Computed values

At the DFT (PBEsol) level, monoclinic ordered Ta0.5Nb0.5Te2Se2 (space group P2) shows a formation energy from the elements of -0.43 eV atom⁻¹.
According to DFT (r2SCAN), a (11-20) slab of alpha-sodium aluminate (space group R-3m) (t_film = 7.2 Å) has a surface energy γ of 1.68 J/m^2.